First-principles data

According to HSE06, SnGe<sub>2</sub>O<sub>6</sub> in C2/c has a calculated minimum direct band gap of 4.33 eV. At the r2SCAN level, Na<sub>4</sub>F in R-3m shows a shear modulus G of 6 GPa and a Young's modulus (Y) of 15 GPa.